Q: What does DD-r2SCAN give for a pair made of a vacant lanthanum site and a substitutional nitrogen impurity at the oxygen site in rhombohedral lanthanum aluminate (energetically preferred configuration in each charge state) (remark: rough, as the host's stress is far from linear; the supercell may bias an open shell's anisotropy; not checked against measurements)?
A: The dΔE_f/dε for (001) in-plane biaxial strain (positive in tension), q = +1, εF = 0 at the VBM is -50 meV/%, the minimum ∂E_form/∂ε over orientations, uniaxial tension along [100] with lateral relaxation, charge state +1, Fermi level at Ev is -90 meV/% and the max ∂E_form/∂ε for [100] uniaxial stress, tension positive, maximum taken over orientations, charge state q = +1, εF = VBM is 30 meV/%.

Task: estimate the hybrid DFT (HSE06) result for a pair made of interstitial hydrogen and a substitutional tantalum impurity at the hafnium site in baddeleyite-type hafnium oxide (energetically preferred configuration in each charge state) (remark: the supercell may bias an open shell's anisotropy; not checked against measurements).
Answer: dΔE_f/dε for (001) in-plane biaxial strain (positive in tension), q = -1, εF = 0 at the VBM -96 meV/% and ∂E_form/∂ε for [100] uniaxial loading with free lateral relaxation, tensile strain positive, charge -1, Fermi energy at the VBM -61 meV/%

Task: estimate the DD-r2SCAN result for a pair made of a substitutional nitrogen impurity at the oxygen site and a substitutional magnesium impurity at the zirconium site in monoclinic zirconia (energetically preferred configuration in each charge state) (remark: the supercell may bias an open shell's anisotropy; not checked against measurements).
Answer: dE_f/dε for biaxial strain in the (001) plane, tension positive, q = 0 15 meV/% and strain derivative of the defect formation energy under uniaxial tension along [100], charge state 0 -51 meV/%

Task: estimate the hybrid DFT (HSE06) result for N on O's site next to P on Si's site in HfSiO4 (I41/amd) (in its lowest form at each charge) (remark: the supercell may bias an open shell's anisotropy; not checked against measurements).
Answer: dΔE_f/dε for (001) in-plane biaxial strain (positive in tension), q = +1, εF = 0 at the VBM -38 meV/%, minimum ∂E_form/∂ε over orientations, uniaxial tension along [100] with lateral relaxation, charge state +1, Fermi level at Ev -32 meV/% and max ∂E_form/∂ε for [100] uniaxial stress, tension positive, maximum taken over orientations, charge state q = +1, εF = VBM -4 meV/%

Q: What does DFT (r2SCAN) give for a pair made of a substitutional aluminum impurity at the germanium site and a substitutional aluminum impurity at the germanium site in quartz-type germanium dioxide (energetically preferred configuration in each charge state) (remark: the supercell may bias an open shell's anisotropy; not checked against measurements)?
A: The dΔE_f/dε for (001) in-plane biaxial strain (positive in tension), q = -1, εF = 0 at the VBM is -52 meV/%, the minimum ∂E_form/∂ε over orientations, uniaxial tension along [100] with lateral relaxation, charge state -1, Fermi level at Ev is -26 meV/% and the max ∂E_form/∂ε for [100] uniaxial stress, tension positive, maximum taken over orientations, charge state q = -1, εF = VBM is -12 meV/%.

Task: estimate the hybrid DFT (HSE06) result for Al on Si's site next to C on Si's site in α-quartz SiO2 (P3221) (in its lowest form at each charge) (remark: the supercell may bias an open shell's anisotropy; not checked against measurements).
Answer: dΔE_f/dε for (001) in-plane biaxial strain (positive in tension), q = +1, εF = 0 at the VBM 8 meV/%, minimum ∂E_form/∂ε over orientations, uniaxial tension along [100] with lateral relaxation, charge state +1, Fermi level at Ev -22 meV/% and max ∂E_form/∂ε for [100] uniaxial stress, tension positive, maximum taken over orientations, charge state q = +1, εF = VBM 41 meV/%

Task: estimate the hybrid DFT (HSE06) result for a pair made of a substitutional tantalum impurity at the hafnium site and a substitutional aluminum impurity at the hafnium site in ordered Hf0.5Zr0.5O2 (Pc) (ordered alloy, lowest-energy configuration for each charge state) (remark: the supercell may bias an open shell's anisotropy; not checked against measurements).
Answer: dΔE_f/dε for (001) in-plane biaxial strain (positive in tension), q = -1, εF = 0 at the VBM 67 meV/% and ∂E_form/∂ε for [100] uniaxial loading with free lateral relaxation, tensile strain positive, charge -1, Fermi energy at the VBM 13 meV/%

Task: estimate the hybrid DFT (HSE06) result for a pair made of a substitutional scandium impurity at the magnesium site and a substitutional nitrogen impurity at the oxygen site in periclase (magnesium oxide) (energetically preferred configuration in each charge state) (remark: the pair may not be bound; the supercell may bias an open shell's anisotropy; not checked against measurements).
Answer: (dE_f/dε_∥)_min over orientations, (001) biaxial strain, tension positive, q = +2, EF = E_VBM -156 meV/%, maximum dE_f/dε over defect orientations for biaxial tensile strain in the (001) plane, q = +2, EF at the VBM -149 meV/%, minimum ∂E_form/∂ε over orientations, uniaxial tension along [110] with lateral relaxation, charge state +2, Fermi level at Ev -75 meV/% and max ∂E_form/∂ε for [110] uniaxial stress, tension positive, maximum taken over orientations, charge state q = +2, εF = VBM -71 meV/%